{"compound": "O vacancy with added NH near the interface of HfO2/SiO2 on Si(001) (model 2)", "system": "0.0 Å deep in Si, interface 1, top SiO2/Si(001) interface", "method": "HSE06", "remark": "one site in one model; the passivant doesn't stay bonded at the defect", "net spin magnetic moment in charge state +1 [Bohr magnetons]": 1, "Hirshfeld spin on the main spin-bearing atom, N, q = +1 [Bohr magnetons]": 0.15}
{"compound": "O vacancy close to the interface between SiO2 and 4H-SiC(1-100)", "system": "1.3 Å deep in the a-SiO2 layer measured from interface 1, bonded to 2 Si", "method": "HSE06", "remark": "one site in one model", "net spin magnetic moment in charge state +1 [Bohr magnetons]": 1, "shortest Si–Si internuclear distance across the vacancy with defect charge q = +1 [Å]": 3.87, "Hirshfeld spin on the main spin-bearing atom, Si, q = +1 [Bohr magnetons]": 0.61}
{"compound": "C_O with added F near the a-SiO2/a-InGaZnO4 interface", "system": "5.4 Å deep in a-InGaZnO4, measured from interface 1", "method": "HSE06", "remark": "one site in one model", "net spin magnetic moment in charge state +3 [Bohr magnetons]": 0.00}
{"compound": "a Si dangling bond (backed by three N) with P in place of the Si near the interface of Si3N4 on the polar faces of GaN", "system": "5.1 Å into the amorphous Si3N4 from interface 2, the N face, (000-1), of GaN against Si3N4", "method": "HSE06", "remark": "one site in one model; the defect moves or rebonds away from this site", "net spin magnetic moment in charge state +2 [Bohr magnetons]": 0.00, "d(P–N), shortest bond of the P atom, q = +2 [Å]": 1.518, "partial charge of the phosphorus atom from intrinsic atomic orbitals, charge state +2 [e]": 1.68}
{"compound": "W_Ga defect near the interface between amorphous HfO2 and the amorphous InGa3Zn2O8 beneath it", "system": "0.9 Å deep in the a-InGa3Zn2O8 layer measured from interface 2, bonded to 4 O", "method": "HSE06", "remark": "one site in one model", "net spin magnetic moment in charge state +3 [Bohr magnetons]": 0.00, "d(W–O), shortest bond of the W atom, q = +3 [Å]": 1.762, "partial charge of the tungsten atom from intrinsic atomic orbitals, charge state +3 [e]": 2.04}
{"compound": "regular silicon-silicon bond near the interface of SiO2 on Si0.5Ge0.5(001) biaxially strained to match silicon", "system": "1.5 Å into the Si0.5Ge0.5 from interface 1, at a site bonded to 1 Ge + 1 O + 2 Si", "method": "HSE06", "remark": "one site in one model", "net spin magnetic moment in charge state -1 [Bohr magnetons]": 1, "shortest distance across the site, Si-Si (charge state -1) [Å]": 2.28, "Hirshfeld spin on the main spin-bearing atom, Ge, q = -1 [Bohr magnetons]": 0.16}
{"compound": "an O vacancy with 2 La in place of Hf and Zr beside it near the interface of orthorhombic Hf0.5Zr0.5O2(100) on amorphous Al2O3", "system": "0.0 Å into the amorphous Al2O3 from interface 1", "method": "HSE06", "remark": "one site in one model", "net spin magnetic moment in charge state -1 [Bohr magnetons]": 1, "Hirshfeld spin on the main spin-bearing atom, La, q = -1 [Bohr magnetons]": 0.21}
{"compound": "Zr_Al defect near the interface between amorphous ZrO2 and the amorphous Al2O3 beneath it", "system": "5.0 Å deep in the a-Al2O3 layer measured from interface 1, bonded to 5 O", "method": "HSE06", "remark": "one site in one model", "net spin magnetic moment in charge state +1 [Bohr magnetons]": 0.00, "d(Zr–O), shortest bond of the Zr atom, q = +1 [Å]": 1.911, "partial charge of the zirconium atom from intrinsic atomic orbitals, charge state +1 [e]": 1.73}
{"compound": "O vacancy with 2 added F atoms near the amorphous HfO2/amorphous SiO2 interface", "system": "2.0 Å deep in a-HfO2, measured from interface 1", "method": "HSE06", "remark": "one site in one model", "net spin magnetic moment in charge state 0 [Bohr magnetons]": 0.00}
{"compound": "interstitial H close to the a-SiO2/(-201)-oriented β-Ga2O3 interface", "system": "z = 1.6 Å into a-SiO2 (z = 0 at interface 2), nearest bonded atoms 1 O at q = +1 and 1 Ga at q = -1", "method": "HSE06", "remark": "one site in one model; the H stays a proton, with its electrons on the stack's own atoms", "net spin magnetic moment in charge state 0 [Bohr magnetons]": 1, "d(H–O), shortest bond of the H atom, q = 0 [Å]": 1.039, "partial charge of the hydrogen atom from intrinsic atomic orbitals, charge state 0 [e]": 0.33, "Hirshfeld spin on the main spin-bearing atom, Ga, q = 0 [Bohr magnetons]": 0.42}
{"compound": "Al_Hf defect near the interface between amorphous HfO2 and the amorphous Al2O3 beneath it", "system": "2.2 Å deep in the a-HfO2 layer measured from interface 2, bonded to 6 O", "method": "HSE06", "remark": "one site in one model", "net spin magnetic moment in charge state 0 [Bohr magnetons]": 1, "d(Al–O), shortest bond of the Al atom, q = 0 [Å]": 1.811, "partial charge of the aluminum atom from intrinsic atomic orbitals, charge state 0 [e]": 1.24, "Hirshfeld spin on the main spin-bearing atom, O, q = 0 [Bohr magnetons]": 0.82}
{"compound": "O vacancy with added NH near the interface of Al2O3 on Al0.25Ga0.75N(0001)", "system": "a-Al2O3/Al0.25Ga0.75N(0001) Ga-face, interface 1, 0.8 Å into the a-Al2O3", "method": "HSE06", "remark": "one site in one model", "net spin magnetic moment in charge state +1 [Bohr magnetons]": 1, "Hirshfeld spin on the main spin-bearing atom, N, q = +1 [Bohr magnetons]": 0.61}